Relaxed structures from a DFT study of these cases:
- tetrakis(ethylmethylamido)hafnium adsorbed on hydroxylated wurtzite ZnO(0001), with 5.6 bridging OH per nm²
- the reaction O-H* + Hf(NEtMe)4 → O-Hf(NEtMe)3* + HNEtMe (Hf(NEtMe)4 = tetrakis(ethylmethylamido)hafnium) on hydroxylated wurtzite ZnO(0001), with 5.6 bridging OH per nm²
- the reaction Hf(NEtMe)4 → Hf(NEtMe)3* + NEtMe* (with further changes of bonds; Hf(NEtMe)4 = tetrakis(ethylmethylamido)hafnium) on hydroxylated wurtzite ZnO(0001), with 5.6 bridging OH per nm²

They can include metastable forms and reference structures, such as a clean host or a free molecule. Learned potentials proposed many of the starting structures, and made any amorphous part.

A slab (C12H44HfN4O54Zn48), relaxed in r2SCAN+rVV10 with the first 54 atoms held:
163
Lattice="11.174 0 0 -5.587 9.677 0 0 0 35" pbc="T T F"
H 0.863 1.576 6
H 6.45 1.576 6
H 0.863 4.802 6
H 6.45 4.802 6
H 0.863 8.027 6
H 6.45 8.027 6
O 0.86 1.577 6.964
O 6.447 1.577 6.964
O 3.672 3.197 6.997
O 9.259 3.197 6.997
O 0.86 4.803 6.964
O 6.447 4.803 6.964
O -1.915 6.423 6.997
O 3.672 6.423 6.997
O 0.86 8.028 6.964
O 6.447 8.029 6.964
O -1.915 9.648 6.997
O 3.672 9.648 6.997
Zn 4.475 1.585 7.592
Zn 10.062 1.585 7.592
Zn 1.898 3.19 7.626
Zn 7.486 3.19 7.626
Zn -1.112 4.81 7.592
Zn 4.475 4.81 7.592
Zn -3.688 6.416 7.626
Zn 1.898 6.416 7.626
Zn -1.112 8.036 7.592
Zn 4.475 8.036 7.592
Zn -3.688 9.642 7.626
Zn 1.898 9.642 7.626
O 4.606 1.587 9.586
O 10.193 1.587 9.586
O 1.752 3.179 9.559
O 7.339 3.179 9.559
O -0.981 4.812 9.586
O 4.606 4.812 9.586
O 1.752 6.405 9.559
O 7.339 6.405 9.559
O -0.981 8.038 9.586
O 4.606 8.038 9.586
O -3.836 9.63 9.559
O 1.752 9.63 9.559
Zn 3.638 3.2 10.166
Zn 9.225 3.2 10.166
Zn -1.949 6.425 10.166
Zn 3.638 6.425 10.166
Zn -1.949 9.651 10.166
Zn 3.638 9.651 10.166
Zn 0.864 1.565 10.272
Zn 6.451 1.565 10.272
Zn 0.864 4.791 10.272
Zn 6.451 4.79 10.272
Zn 0.864 8.016 10.272
Zn 6.451 8.016 10.272
O 3.67 3.154 12.128
O 9.17 3.228 12.138
O -1.95 6.466 12.146
O 3.6 9.674 12.148
O 0.82 1.539 12.198
O 6.473 1.555 12.22
O 0.896 4.811 12.206
O 6.455 4.819 12.207
O 3.611 6.382 12.151
O 6.435 8.073 12.19
O -1.953 9.618 12.177
O 0.865 8.004 12.266
Zn 1.805 3.143 12.741
Zn -1.015 4.828 12.687
Zn 4.543 8.033 12.69
Zn 4.592 1.545 12.803
Zn 10.116 1.626 12.775
Zn 4.575 4.777 12.78
Zn 7.363 6.46 12.807
Zn 7.335 3.193 12.899
Zn 1.805 6.402 12.948
Zn -1.014 8.036 12.894
Zn -3.795 9.648 12.918
Zn 1.786 9.629 12.926
O -0.936 4.877 14.628
O 4.477 8.018 14.621
O 10.029 1.749 14.736
O 1.821 3.054 14.655
O 4.612 4.693 14.74
O 7.336 6.595 14.735
O 4.66 1.517 14.76
O 7.262 3.233 14.86
O -0.984 7.993 14.924
O 1.821 9.599 14.922
O -3.812 9.675 14.872
O 1.843 6.311 14.976
Zn 9.334 0.007 15.291
Zn 3.66 3.106 15.286
Zn 9.157 3.399 15.334
Zn 0.855 4.607 15.32
Zn -2 6.373 15.335
Zn 3.795 6.35 15.349
Zn 0.695 1.584 15.535
Zn 6.486 4.973 15.524
Zn 6.265 8.094 15.527
Zn -1.959 9.654 15.479
Zn 6.432 1.558 15.604
Zn 0.893 7.988 15.59
O -2.688 4.947 16.644
O 5.34 9.645 16.647
O 5.421 6.394 16.676
O 0.512 3.24 16.85
H 8.64 0.811 17.203
O 3.099 2.891 17.243
O 3.883 0.448 17.349
H 2.109 3.004 17.264
H 3.312 1.909 17.39
H 8.535 2.55 17.378
H -0.584 6.355 17.423
H 2.911 7.155 17.39
H 1.086 5.728 17.455
N 6.711 1.514 17.619
H -0.12 3.338 17.568
H -2.652 5.04 17.601
H 5.363 6.347 17.635
H -3.016 7.888 17.634
H 5.299 9.627 17.607
H 6.59 3.645 17.67
N 0.922 7.832 17.676
C 8.162 1.594 17.798
C 0.397 6.47 17.888
H 2.752 8.822 17.907
H 5.075 2.812 18.035
C 2.345 7.826 18.064
C 6.152 2.764 18.169
Hf -0.388 9.468 18.547
C -3.015 7.684 18.715
H -3.206 6.6 18.826
H 0.276 6.215 18.944
H 6.035 8.11 18.913
C 8.707 1.496 19.219
H 9.799 1.583 19.199
H 6.345 2.865 19.242
H -4.069 9.513 19.157
N -1.732 8.033 19.272
C -4.187 8.443 19.343
C 2.633 7.374 19.492
H 2.459 6.306 19.629
H 8.459 0.539 19.681
H 3.629 1.815 19.726
H 3.677 7.576 19.745
H 8.324 2.288 19.863
H 2.009 7.909 20.215
N 5.312 0.761 20.365
H -1.547 6.259 20.426
H -4.235 8.282 20.422
C -1.49 7.36 20.527
C 4.21 1.67 20.645
H 4.603 2.67 20.905
H -0.492 7.599 20.912
H 7.068 0.002 21.228
H -2.199 7.64 21.322
H 2.846 0.23 21.504
C 6.209 0.626 21.484
C 3.257 1.21 21.747
H 6.61 1.601 21.811
H 2.431 1.917 21.852
H 5.737 0.164 22.364
H 3.757 1.144 22.714

A slab (C12H44HfN4O54Zn48), relaxed in r2SCAN+rVV10 with the first 54 atoms held:
163
Lattice="11.174 0 0 -5.587 9.677 0 0 0 35" pbc="T T F"
H 0.863 1.576 6
H 6.45 1.576 6
H 0.863 4.802 6
H 6.45 4.802 6
H 0.863 8.027 6
H 6.45 8.027 6
O 0.86 1.577 6.964
O 6.447 1.577 6.964
O 3.672 3.197 6.997
O 9.259 3.197 6.997
O 0.86 4.803 6.964
O 6.447 4.803 6.964
O -1.915 6.423 6.997
O 3.672 6.423 6.997
O 0.86 8.028 6.964
O 6.447 8.029 6.964
O -1.915 9.648 6.997
O 3.672 9.648 6.997
Zn 4.475 1.585 7.592
Zn 10.062 1.585 7.592
Zn 1.898 3.19 7.626
Zn 7.486 3.19 7.626
Zn -1.112 4.81 7.592
Zn 4.475 4.81 7.592
Zn -3.688 6.416 7.626
Zn 1.898 6.416 7.626
Zn -1.112 8.036 7.592
Zn 4.475 8.036 7.592
Zn -3.688 9.642 7.626
Zn 1.898 9.642 7.626
O 4.606 1.587 9.586
O 10.193 1.587 9.586
O 1.752 3.179 9.559
O 7.339 3.179 9.559
O -0.981 4.812 9.586
O 4.606 4.812 9.586
O 1.752 6.405 9.559
O 7.339 6.405 9.559
O -0.981 8.038 9.586
O 4.606 8.038 9.586
O -3.836 9.63 9.559
O 1.752 9.63 9.559
Zn 3.638 3.2 10.166
Zn 9.225 3.2 10.166
Zn -1.949 6.425 10.166
Zn 3.638 6.425 10.166
Zn -1.949 9.651 10.166
Zn 3.638 9.651 10.166
Zn 0.864 1.565 10.272
Zn 6.451 1.565 10.272
Zn 0.864 4.791 10.272
Zn 6.451 4.79 10.272
Zn 0.864 8.016 10.272
Zn 6.451 8.016 10.272
O 9.213 0.006 12.137
O 9.183 3.149 12.134
O 3.571 3.201 12.132
O -1.971 6.384 12.125
O 3.603 6.462 12.14
O -1.998 9.611 12.134
O 0.895 1.571 12.234
O 6.429 1.609 12.205
O 0.894 4.826 12.24
O 6.462 4.781 12.216
O 0.87 8.038 12.229
O 6.467 7.998 12.243
Zn 4.528 1.574 12.686
Zn -1.031 4.758 12.701
Zn 4.552 4.816 12.672
Zn -1.043 8.003 12.715
Zn 4.559 8.072 12.737
Zn 7.374 0.011 12.837
Zn 10.181 1.595 12.811
Zn 1.766 3.191 12.946
Zn 1.8 6.443 12.922
Zn 7.397 6.368 12.899
Zn -3.809 9.63 12.936
Zn 7.379 3.182 12.952
O 4.432 1.542 14.613
O -1.03 4.661 14.62
O 4.488 4.856 14.594
O -1.056 7.922 14.667
O 4.548 8.153 14.697
O 7.34 0.077 14.792
O -0.9 1.591 14.757
O 7.361 3.168 14.924
O 7.45 6.29 14.889
O -3.804 9.538 14.932
O 1.744 3.254 14.959
O 1.815 6.538 14.973
Zn 3.672 3.216 15.291
Zn 3.748 6.483 15.344
Zn -1.88 9.571 15.329
Zn 9.219 0.065 15.362
Zn 0.733 4.917 15.421
Zn -1.835 6.274 15.377
Zn 6.379 7.87 15.364
Zn 0.753 8.181 15.368
Zn 6.213 1.61 15.535
Zn 9.244 3.118 15.475
Zn 6.247 4.755 15.558
Zn 0.831 1.566 15.683
O 5.209 3.204 16.603
O 5.373 6.449 16.632
O -0.217 9.57 16.66
O -0.479 5.829 16.85
H 2.031 3.938 17.15
O 9.163 0.52 17.262
O -1.287 3.21 17.337
H -3.279 9.223 17.405
H 3.121 1.715 17.508
H -0.995 4.133 17.463
H -0.189 6.424 17.549
H -5.03 8.897 17.522
H 5.12 3.17 17.559
H 5.322 6.538 17.59
H -0.313 9.578 17.618
H 8.377 0.142 17.673
N 1.053 1.272 17.664
H 7.42 2.831 17.76
C -4.222 9.536 17.894
C 2.247 2.006 18.128
C 2.137 3.52 18.156
H 4.364 8.253 18.241
H 3.041 3.952 18.595
H 1.278 3.831 18.749
H 6.117 4.807 18.71
C 7.181 2.901 18.827
H 7.878 4.952 18.844
Hf 10.095 1.7 18.884
H 6.21 2.381 18.97
H -4.116 9.313 18.964
H 2.5 1.667 19.142
H 2.617 6.766 19.133
C 7.009 4.382 19.184
H 2.08 8.46 19.182
C 4.232 8.217 19.325
N 8.194 2.227 19.589
C 2.799 7.744 19.594
H 4.931 7.448 19.71
H -1.218 4.462 19.814
N 4.559 9.513 19.886
H 6.913 4.52 20.263
N -0.081 2.798 20.354
H 0.359 4.855 20.496
C -0.507 4.172 20.594
H 2.589 7.653 20.66
H 6.936 0.991 20.765
C 7.682 1.8 20.873
H 1.391 1.435 20.96
H 1.915 3.13 20.986
C 1.062 2.455 21.167
C 4.818 9.371 21.309
H 7.185 2.614 21.422
H 8.482 1.423 21.508
H 5.715 8.757 21.498
H 10.56 0.664 21.777
H 3.987 8.886 21.843
C -1.167 4.411 21.951
H -1.495 5.45 22.038
H -2.039 3.766 22.061
H 0.847 2.504 22.244
H -0.484 4.211 22.777

A slab (C12H44HfN4O54Zn48), relaxed in r2SCAN+rVV10 with the first 54 atoms held:
163
Lattice="11.174 0 0 -5.587 9.677 0 0 0 35" pbc="T T F"
H 0.863 1.576 6
H 6.45 1.576 6
H 0.863 4.802 6
H 6.45 4.802 6
H 0.863 8.027 6
H 6.45 8.027 6
O 0.86 1.577 6.964
O 6.447 1.577 6.964
O 3.672 3.197 6.997
O 9.259 3.197 6.997
O 0.86 4.803 6.964
O 6.447 4.803 6.964
O -1.915 6.423 6.997
O 3.672 6.423 6.997
O 0.86 8.028 6.964
O 6.447 8.029 6.964
O -1.915 9.648 6.997
O 3.672 9.648 6.997
Zn 4.475 1.585 7.592
Zn 10.062 1.585 7.592
Zn 1.898 3.19 7.626
Zn 7.486 3.19 7.626
Zn -1.112 4.81 7.592
Zn 4.475 4.81 7.592
Zn -3.688 6.416 7.626
Zn 1.898 6.416 7.626
Zn -1.112 8.036 7.592
Zn 4.475 8.036 7.592
Zn -3.688 9.642 7.626
Zn 1.898 9.642 7.626
O 4.606 1.587 9.586
O 10.193 1.587 9.586
O 1.752 3.179 9.559
O 7.339 3.179 9.559
O -0.981 4.812 9.586
O 4.606 4.812 9.586
O 1.752 6.405 9.559
O 7.339 6.405 9.559
O -0.981 8.038 9.586
O 4.606 8.038 9.586
O -3.836 9.63 9.559
O 1.752 9.63 9.559
Zn 3.638 3.2 10.166
Zn 9.225 3.2 10.166
Zn -1.949 6.425 10.166
Zn 3.638 6.425 10.166
Zn -1.949 9.651 10.166
Zn 3.638 9.651 10.166
Zn 0.864 1.565 10.272
Zn 6.451 1.565 10.272
Zn 0.864 4.791 10.272
Zn 6.451 4.79 10.272
Zn 0.864 8.016 10.272
Zn 6.451 8.016 10.272
O 9.213 0.048 12.132
O 3.61 3.222 12.119
O 9.199 3.185 12.141
O -1.982 6.389 12.139
O 3.562 6.474 12.116
O -1.998 9.662 12.136
O 6.444 1.541 12.228
O 0.885 1.557 12.228
O 6.473 4.78 12.221
O 0.877 7.999 12.215
O 6.476 7.986 12.226
O 0.862 4.799 12.251
Zn 4.548 4.863 12.647
Zn 4.538 1.606 12.718
Zn -1.036 8.028 12.67
Zn 4.55 8.076 12.664
Zn 10.181 1.628 12.834
Zn -1.044 4.783 12.799
Zn 1.798 3.173 12.897
Zn 7.387 3.152 12.893
Zn 7.39 6.379 12.929
Zn -3.816 9.614 12.92
Zn 1.809 9.598 12.877
Zn 1.778 6.408 12.97
O 4.525 5.018 14.553
O -1.092 8.044 14.588
O 4.535 8.207 14.577
O 4.49 1.68 14.675
O -0.889 1.727 14.789
O -1.094 4.756 14.751
O 7.31 3.085 14.87
O 1.875 3.163 14.869
O -3.814 9.528 14.917
O 1.821 9.542 14.856
O 7.379 6.318 14.959
O 1.77 6.403 14.991
Zn 9.295 0.11 15.341
Zn 6.316 1.417 15.324
Zn 3.754 3.384 15.342
Zn -1.881 9.668 15.295
Zn 0.779 4.717 15.432
Zn 6.287 4.7 15.387
Zn -1.871 6.431 15.394
Zn 3.704 6.598 15.379
Zn 6.283 7.91 15.418
Zn 0.928 1.545 15.618
Zn 9.218 3.184 15.611
Zn 0.632 7.985 15.589
O 5.325 0.001 16.638
O 4.98 4.038 16.819
O 5.011 7.132 16.848
O -0.496 6.633 16.86
O 0.129 3.781 17.118
O 9.971 0.428 17.182
H -3.038 9.304 17.239
H 7.801 1.073 17.348
H 6.669 2.452 17.292
H 7.672 4.794 17.312
H 3.492 1.829 17.434
H 5.243 6.373 17.397
H 2.403 3.238 17.517
H -0.229 4.612 17.471
H 5.269 0.086 17.594
N 8.7 2.952 17.632
H 5.166 3.521 17.607
H 4.55 9.227 17.552
N 1.427 1.379 17.65
H -0.751 7.115 17.653
C 7.564 2.043 17.782
H -4.667 9.028 17.838
C 2.585 2.24 17.91
C -3.79 9.666 17.969
C 8.305 4.305 18.082
H -1.971 4.922 18.16
Hf -0.535 2.133 18.459
H 7.292 1.864 18.829
H 1.392 4.623 18.826
H 3.035 9.446 18.923
H 2.803 2.35 18.98
H 6.511 4.026 19.301
C 7.541 4.373 19.4
C -3.202 9.424 19.353
H 3.377 0.191 19.463
H -3.103 8.348 19.52
H 7.501 5.407 19.748
C 0.905 4.643 19.797
N -0.053 3.556 19.943
H 0.412 5.628 19.904
C 3.493 9.428 19.911
N 10.109 0.786 19.987
H 3.961 8.432 20.019
H 1.744 0.15 20.134
H 8.03 3.776 20.169
H 1.695 4.606 20.558
H 1.601 8.809 20.757
H 7.511 0.87 20.908
C 2.379 9.553 20.951
C -0.76 3.737 21.208
H -1.35 4.67 21.158
C -0.39 0.684 21.269
H 0.471 1.348 21.301
H -1.479 2.925 21.321
H 5.55 9.331 21.441
H 2.736 9.393 21.968
H 10.145 0.943 22.125
H 0.835 3.017 22.517
C 0.107 3.828 22.467
H 0.652 4.771 22.522
H -0.528 3.767 23.354

A slab (C12H44HfN4O54Zn48), relaxed in r2SCAN+rVV10 with the first 54 atoms held:
163
Lattice="11.174 0 0 -5.587 9.677 0 0 0 35" pbc="T T F"
H 0.863 1.576 6
H 6.45 1.576 6
H 0.863 4.802 6
H 6.45 4.802 6
H 0.863 8.027 6
H 6.45 8.027 6
O 0.86 1.577 6.964
O 6.447 1.577 6.964
O 3.672 3.197 6.997
O 9.259 3.197 6.997
O 0.86 4.803 6.964
O 6.447 4.803 6.964
O -1.915 6.423 6.997
O 3.672 6.423 6.997
O 0.86 8.028 6.964
O 6.447 8.029 6.964
O -1.915 9.648 6.997
O 3.672 9.648 6.997
Zn 4.475 1.585 7.592
Zn 10.062 1.585 7.592
Zn 1.898 3.19 7.626
Zn 7.486 3.19 7.626
Zn -1.112 4.81 7.592
Zn 4.475 4.81 7.592
Zn -3.688 6.416 7.626
Zn 1.898 6.416 7.626
Zn -1.112 8.036 7.592
Zn 4.475 8.036 7.592
Zn -3.688 9.642 7.626
Zn 1.898 9.642 7.626
O 4.606 1.587 9.586
O 10.193 1.587 9.586
O 1.752 3.179 9.559
O 7.339 3.179 9.559
O -0.981 4.812 9.586
O 4.606 4.812 9.586
O 1.752 6.405 9.559
O 7.339 6.405 9.559
O -0.981 8.038 9.586
O 4.606 8.038 9.586
O -3.836 9.63 9.559
O 1.752 9.63 9.559
Zn 3.638 3.2 10.166
Zn 9.225 3.2 10.166
Zn -1.949 6.425 10.166
Zn 3.638 6.425 10.166
Zn -1.949 9.651 10.166
Zn 3.638 9.651 10.166
Zn 0.864 1.565 10.272
Zn 6.451 1.565 10.272
Zn 0.864 4.791 10.272
Zn 6.451 4.79 10.272
Zn 0.864 8.016 10.272
Zn 6.451 8.016 10.272
O 3.594 0.023 12.141
O 9.212 3.212 12.136
O 3.639 6.36 12.124
O 0.844 1.59 12.198
O 6.499 1.58 12.246
O 3.638 3.205 12.163
O 0.842 4.762 12.179
O 6.475 4.828 12.24
O -2.005 6.418 12.158
O 0.85 8.063 12.199
O 3.616 9.586 12.154
O 6.444 8.005 12.253
Zn 10.121 1.57 12.705
Zn 1.773 6.39 12.734
Zn -1.057 8.048 12.664
Zn 4.598 1.607 12.755
Zn -1.016 4.821 12.793
Zn 4.599 4.795 12.848
Zn 4.538 7.962 12.788
Zn -3.845 9.662 12.836
Zn 1.784 3.191 12.893
Zn 7.404 3.227 12.904
Zn 1.804 9.625 12.922
Zn 7.372 6.413 13.01
O 10.051 1.516 14.634
O 1.683 6.391 14.627
O -1.09 8.163 14.605
O 4.679 1.572 14.746
O -0.988 4.87 14.734
O 1.712 0.045 14.826
O 1.781 3.147 14.829
O 4.674 4.762 14.817
O 4.478 7.807 14.759
O 7.474 3.249 14.885
O 1.812 9.555 14.956
O 7.387 6.491 15.051
Zn 3.589 0.058 15.154
Zn 0.751 7.937 15.326
Zn 6.527 1.607 15.431
Zn 3.66 3.148 15.357
Zn -1.797 3.208 15.356
Zn 3.473 6.219 15.378
Zn -1.804 6.511 15.376
Zn 6.309 8.113 15.426
Zn 3.738 9.538 15.356
Zn 0.658 1.629 15.538
Zn 6.456 4.743 15.733
Zn 0.863 4.798 15.666
O -0.238 3.133 16.702
O -0.155 6.784 16.689
O 5.318 9.522 16.67
O 2.476 5.35 16.93
H -2.053 5.191 17.091
H -1.975 9.3 17.212
O 3.758 3.082 17.286
O 6.658 1.772 17.368
H 3.26 3.915 17.462
H 2.064 5.968 17.542
H 2.749 1.133 17.646
H 6.091 6.767 17.593
H -0.348 7.11 17.573
H 5.223 9.454 17.625
H 6.825 0.892 17.723
H -0.326 3.05 17.657
N 6.32 4.629 17.766
H 4.588 5.833 17.788
H -2.876 6.574 17.879
C -2.497 5.559 18.021
C 3.261 0.274 18.091
C 5.636 5.889 18.09
H -4.072 8.666 18.197
H 0.218 8.93 18.282
H 8.012 3.583 18.395
C 7.607 4.592 18.485
H -1.676 5.603 18.743
N 4.384 0.727 18.842
Hf 5.226 2.713 18.762
C -3.341 9.117 18.873
H 8.272 1.682 19.138
H 5.667 6.101 19.165
C -0.331 9.307 19.182
H 2.337 2.583 19.436
H -2.871 8.313 19.439
H 1.718 0.081 19.583
H 7.416 4.759 19.555
H -0.858 8.435 19.594
H 1.887 4.259 19.746
H 0.417 9.617 19.91
N 3.952 3.78 20.041
H 3.579 6.504 19.979
C 2.542 3.439 20.081
C 7.979 1.799 20.185
N 6.601 2.229 20.299
H 8.696 2.503 20.638
H 8.143 0.828 20.686
H 5.366 4.954 20.997
C 3.52 6.073 20.982
H 2.226 3.167 21.102
C 4.292 4.752 21.058
H 2.466 5.936 21.226
C 6.139 2.04 21.67
H 5.073 2.272 21.71
H 3.93 6.793 21.693
H 6.234 0.973 21.95
H 4.125 4.327 22.066
H 6.854 3.928 22.47
C 6.88 2.866 22.722
H 7.925 2.565 22.815
H 6.413 2.738 23.702

A slab (C12H44HfN4O54Zn48), relaxed in r2SCAN+rVV10 with the first 54 atoms held:
163
Lattice="11.174 0 0 -5.587 9.677 0 0 0 35" pbc="T T F"
H 0.863 1.576 6
H 6.45 1.576 6
H 0.863 4.802 6
H 6.45 4.802 6
H 0.863 8.027 6
H 6.45 8.027 6
O 0.86 1.577 6.964
O 6.447 1.577 6.964
O 3.672 3.197 6.997
O 9.259 3.197 6.997
O 0.86 4.803 6.964
O 6.447 4.803 6.964
O -1.915 6.423 6.997
O 3.672 6.423 6.997
O 0.86 8.028 6.964
O 6.447 8.029 6.964
O -1.915 9.648 6.997
O 3.672 9.648 6.997
Zn 4.475 1.585 7.592
Zn 10.062 1.585 7.592
Zn 1.898 3.19 7.626
Zn 7.486 3.19 7.626
Zn -1.112 4.81 7.592
Zn 4.475 4.81 7.592
Zn -3.688 6.416 7.626
Zn 1.898 6.416 7.626
Zn -1.112 8.036 7.592
Zn 4.475 8.036 7.592
Zn -3.688 9.642 7.626
Zn 1.898 9.642 7.626
O 4.606 1.587 9.586
O 10.193 1.587 9.586
O 1.752 3.179 9.559
O 7.339 3.179 9.559
O -0.981 4.812 9.586
O 4.606 4.812 9.586
O 1.752 6.405 9.559
O 7.339 6.405 9.559
O -0.981 8.038 9.586
O 4.606 8.038 9.586
O -3.836 9.63 9.559
O 1.752 9.63 9.559
Zn 3.638 3.2 10.166
Zn 9.225 3.2 10.166
Zn -1.949 6.425 10.166
Zn 3.638 6.425 10.166
Zn -1.949 9.651 10.166
Zn 3.638 9.651 10.166
Zn 0.864 1.565 10.272
Zn 6.451 1.565 10.272
Zn 0.864 4.791 10.272
Zn 6.451 4.79 10.272
Zn 0.864 8.016 10.272
Zn 6.451 8.016 10.272
O 3.579 0.002 12.135
O 9.172 3.195 12.12
O -1.983 6.449 12.114
O 3.608 6.449 12.133
O 3.621 9.6 12.137
O 0.873 1.548 12.213
O 6.474 1.536 12.238
O 3.591 3.228 12.16
O 0.867 4.806 12.208
O 6.471 4.775 12.242
O 0.877 8.011 12.217
O 6.459 8.037 12.247
Zn 4.561 1.594 12.69
Zn 10.132 1.568 12.675
Zn -1.042 4.821 12.676
Zn 4.56 4.863 12.721
Zn -1.028 8.065 12.694
Zn 4.567 8.015 12.843
Zn 7.381 3.149 12.928
Zn 1.721 3.178 12.879
Zn 1.8 6.402 12.938
Zn 7.386 6.419 12.881
Zn 1.821 9.588 12.923
Zn -3.804 9.643 12.979
O 10.087 1.599 14.584
O -1.11 4.85 14.591
O -1.062 8.152 14.617
O 4.56 1.714 14.652
O 4.56 4.896 14.688
O 4.605 7.979 14.801
O 1.709 3.165 14.876
O 1.786 6.362 14.884
O 7.429 6.384 14.866
O 1.862 9.536 14.921
O 1.808 0.002 14.993
O 7.374 3.078 14.958
Zn 3.59 3.308 15.019
Zn 9.31 3.217 15.321
Zn -1.849 6.496 15.324
Zn 3.726 0.073 15.386
Zn 6.362 1.439 15.432
Zn 6.411 4.79 15.378
Zn 3.773 9.65 15.412
Zn 0.65 4.821 15.524
Zn 0.716 7.977 15.511
Zn 6.45 7.992 15.543
Zn 0.631 1.591 15.599
Zn 3.674 6.426 15.613
O -0.306 6.56 16.644
O 5.31 0.205 16.701
O -0.315 3.316 16.682
O 10.707 0.352 16.888
O 5.808 4.463 17.19
H 1.971 7.686 17.333
H 1.667 5.246 17.389
O 6.254 7.493 17.43
H 3.121 4.203 17.454
H 10.389 0.932 17.588
H -0.422 3.487 17.623
H 6.517 3.97 17.622
H -2.322 4.871 17.593
N 3.531 6.263 17.622
H -0.448 6.65 17.591
H 5.231 0.325 17.652
H 5.98 8.369 17.747
H 3.527 8.333 17.841
C 2.658 5.11 17.858
H -2.763 6.535 18.007
C 2.833 7.503 18.011
C -2.56 5.549 18.439
H 8.836 2.788 18.522
H 4.772 2.975 18.725
H 7.154 2.331 18.839
Hf 5.593 5.942 18.849
H 2.478 4.92 18.92
H -1.625 5.623 19.03
C 8.083 2.672 19.31
N 7.51 5.125 19.257
H 4.627 9.082 19.343
C 2.283 7.567 19.431
H 1.472 6.853 19.585
H 1.886 8.567 19.624
C 4.446 3.164 19.75
H 3.384 2.867 19.816
H 8.424 1.877 19.979
H -4.971 9.523 19.998
C 7.86 3.987 20.079
N 4.632 4.561 20.1
H 3.066 7.361 20.163
C 5.318 8.888 20.166
N 5.63 7.481 20.26
H 5.002 2.477 20.406
H -2.392 4.206 20.647
H -2.829 7.389 20.709
H 7.063 3.828 20.81
H 4.834 9.257 21.085
H 2.848 4.665 21.216
C 3.931 4.866 21.339
H 4.028 5.935 21.535
C 6.35 7.187 21.495
H -3.416 8.857 21.513
H 6.421 6.102 21.609
C -3.412 7.767 21.552
H 5.771 7.556 22.36
H 4.239 3.02 22.473
H -2.912 7.472 22.478
C 4.416 4.093 22.566
H 5.485 4.249 22.724
H 3.888 4.437 23.458
